Simulation summary

| crystal | symmetry | system | method | remark | Seebeck coefficient at 600 K (doping 1e+18 per cm³) [μV/K] | Seebeck coefficient at 600 K (doping 1e+19 per cm³) [μV/K] | Seebeck coefficient at 600 K (doping 1e+20 per cm³) [μV/K] | Seebeck coefficient at 600 K (doping 1e+21 per cm³) [μV/K] |
|---|---|---|---|---|---|---|---|---|
| BiNa$_{3}$O$_{3}$ | I-43m | p-type conduction | HSE06 with spin–orbit coupling | The holes are so heavy that they may hop rather than move in bands, which the calculation assumes | 840 | 642 | 443 | 240 |